Q: What does RPBE on rescaled PBEsol geometries give for the open step along [11-2] on the N-ended (111) surface of TiN in Fm-3m (unreconstructed, one layer high, from the vicinal (375) surface with terraces 7.4 Å wide, second lowest-energy edge termination in PBEsol at midway chemical potentials, whose least coordinated atom is N with 2 neighbours, stoichiometric) (remark: the same calculation in r2SCAN+rVV10 missed its lab check; a single point with large forces left, so relaxing it would change the energy; may include a rearrangement that the flat terrace's cell can't make; the unreconstructed terrace may be unstable against steps)?
A: The formation energy per step-edge period is 772 meV and the step formation energy β per unit length is 147.3 meV/Å.

Q: What does LDA on rescaled PBEsol geometries give for the [0001] step on the (10-10) surface of Ru in P6_3/mmc ((3-1-20) vicinal slab, no reconstruction, step height 1 layer, terrace width 6.7 Å, short first interlayer spacing on the terrace, lowest-energy step-edge termination (PBEsol), minimum coordination number 7 at Ru) (remark: the same calculation in r2SCAN+rVV10 missed its lab check)?
A: The formation energy per step-edge period is 1173 meV and the step formation energy β per unit length is 278.0 meV/Å.

Q: What does PBEsol give for the B step edge (close-packed, triangular microfacet) on the (111) face of cobalt silicide (CoSi2) (cubic fluorite, unreconstructed, terrace termination: full Si-Co-Si layer, step height: one layer, vicinal plane: (221), terrace width: 10.8 Å, edge: lowest in PBEsol energy at midpoint μ, least coordinated edge atom: Co (CN 6), edge composition: stoichiometric) (remark: the same calculation in r2SCAN+rVV10 missed its lab check)?
A: The formation energy per step-edge period is 648 meV and the step formation energy β per unit length is 172.4 meV/Å.

Q: What does r2SCAN+rVV10 on rescaled PBEsol geometries give for the [1-11] step on the (110) surface of W in Im-3m (unreconstructed, monatomic step, from vicinal (4 3 -1), terrace width 9.0 Å) (remark: this method missed its lab check)?
A: The formation energy per step-edge period is 582 meV and the step formation energy β per unit length is 212.0 meV/Å.

Task: estimate the LDA on rescaled PBEsol geometries result for the close-packed ledge of type A, with a fourfold microfacet, on (111)-oriented surfaces of Cu in Fm-3m (unreconstructed, monatomic step, from vicinal (223), terrace width 10.2 Å) (remark: the same calculation in r2SCAN+rVV10 missed its lab check).
Answer: formation energy per step-edge period 336 meV and step formation energy β per unit length 134.7 meV/Å

Task: estimate the RPBE on rescaled PBEsol geometries result for the [1-11] step on the (110) surface of Ta in Im-3m (unreconstructed, monatomic step, from vicinal (6 5 -1), terrace width 14.7 Å) (remark: the same calculation in r2SCAN+rVV10 missed its lab check).
Answer: formation energy per step-edge period 454 meV and step formation energy β per unit length 156.8 meV/Å

Task: estimate the LDA on rescaled PBEsol geometries result for the close-packed ledge of type A, with a fourfold microfacet, on (111)-oriented surfaces of Al-Sc compound Al3Sc (L12 structure, unreconstructed, one layer high, from the vicinal (112) surface with terraces 6.7 Å wide, second lowest-energy edge termination in PBEsol at midway chemical potentials, whose least coordinated atom is Al with 7 neighbours, with 0.33 fewer Sc atoms per period than the crystal and its terraces would have) (remark: the same calculation in r2SCAN+rVV10 missed its lab check).
Answer: step-edge formation energy per repeat (Δμ at the centre of the window between the elemental limits) 804 meV, step formation energy β per unit length (chemical potentials halfway between the elemental limits) 140.8 meV/Å, step formation energy per period in the Al-rich limit (μ_Al of pure Al) 472 meV and step formation energy per period in the Sc-rich limit (μ_Sc of pure Sc) 1136 meV

Q: What does LDA on rescaled PBEsol geometries give for the [1-10] step on the (110) surface of Ni-Al compound NiAl in Pm-3m (single-height step on vicinal (5 5 -1) with 14.3 Å wide terraces, no reconstruction, PBEsol lowest-energy edge at midpoint chemical potentials, minimum coordination number 7 at Al, 0.5 extra Al atoms per repeat unit with respect to the bulk and terraces) (remark: the same calculation in r2SCAN+rVV10 missed its lab check)?
A: The step-edge formation energy per repeat (Δμ at the centre of the window between the elemental limits) is 439 meV, the step formation energy β per unit length (chemical potentials halfway between the elemental limits) is 109.4 meV/Å, the step formation energy per period in the Ni-rich limit (μ_Ni of pure Ni) is 794 meV and the step formation energy per period in the Al-rich limit (μ_Al of pure Al) is 84 meV.

Q: What does r2SCAN+rVV10 on rescaled PBEsol geometries give for the B step edge (close-packed, triangular microfacet) on the (111) face of Pt in Fm-3m (unreconstructed, monatomic step, from vicinal (775), terrace width 15.2 Å) (remark: this method missed its lab check; run without spin, though a magnetic state lies lower)?
A: The formation energy per step-edge period is 247 meV and the step formation energy β per unit length is 88.7 meV/Å.

Task: estimate the PBEsol result for the [010] step on the (100) surface of Mo in Im-3m (unreconstructed, monatomic step, from vicinal (501), terrace width 7.8 Å) (remark: the same calculation in r2SCAN+rVV10 missed its lab check; not converged with the slab's thickness or the k-mesh).
Answer: formation energy per step-edge period 39 meV and step formation energy β per unit length 12.4 meV/Å

Task: estimate the PBEsol result for the step along [1-10] on the (110) surface of RuAl in Pm-3m (unreconstructed, one layer high, from the vicinal (5 5 -1) surface with terraces 14.9 Å wide, lowest-energy edge termination in PBEsol at midway chemical potentials, whose least coordinated atom is Al with 7 neighbours, with 0.5 more Al atoms per period than the crystal and its terraces would have) (remark: the same calculation in r2SCAN+rVV10 missed its lab check; not converged with the slab's thickness or the k-mesh).
Answer: step-edge formation energy per repeat (Δμ at the centre of the window between the elemental limits) 159 meV, step formation energy β per unit length (chemical potentials halfway between the elemental limits) 37.8 meV/Å, step formation energy per period in the Ru-rich limit (μ_Ru of pure Ru) 466 meV and step formation energy per period in the Al-rich limit (μ_Al of pure Al) -148 meV

Task: estimate the PBEsol result for the close-packed ledge of type A, with a fourfold microfacet, on (111)-oriented surfaces of nickel silicide (NiSi2) (fluorite phase, stoichiometric step one trilayer high, modelled on the unreconstructed (112) vicinal surface with 8.8 Å wide terraces capped by a full Si–Ni–Si trilayer, edge termination favoured by PBEsol at midpoint chemical potentials, minimum coordination 5 at Si) (remark: the same calculation in r2SCAN+rVV10 missed its lab check).
Answer: formation energy per step-edge period 805 meV and step formation energy β per unit length 211.2 meV/Å

Task: estimate the r2SCAN+rVV10 on rescaled PBEsol geometries result for the A step (close-packed, with a square microfacet) on the (111) surface of Ir in Fm-3m (unreconstructed, one layer high, from the vicinal (335) surface with terraces 8.6 Å wide) (remark: this method missed its lab check).
Answer: formation energy per step-edge period 722 meV and step formation energy β per unit length 265.4 meV/Å

Task: estimate the PBEsol result for the [1-10] step on the (110) surface of Ag in Fm-3m (unreconstructed, monatomic step, from vicinal (7 7 -1), terrace width 14.2 Å) (remark: the same calculation in r2SCAN+rVV10 missed its lab check; not converged with the slab's thickness or the k-mesh; the unreconstructed terrace may be unstable against steps).
Answer: formation energy per step-edge period -17 meV and step formation energy β per unit length -6.0 meV/Å

Task: estimate the LDA on rescaled PBEsol geometries result for the [011] step on the (100) surface of Al in Fm-3m (unreconstructed, monatomic step, from vicinal (11 -1 1), terrace width 15.6 Å) (remark: the same calculation in r2SCAN+rVV10 missed its lab check; not converged with the slab's thickness or the k-mesh).
Answer: formation energy per step-edge period 134 meV and step formation energy β per unit length 47.6 meV/Å

Q: What does LDA on rescaled PBEsol geometries give for the step along [010] on the (100) surface of Rh in Fm-3m (unreconstructed, one layer high, from the vicinal (501) surface with terraces 9.4 Å wide) (remark: the same calculation in r2SCAN+rVV10 missed its lab check)?
A: The formation energy per step-edge period is 503 meV and the step formation energy β per unit length is 133.9 meV/Å.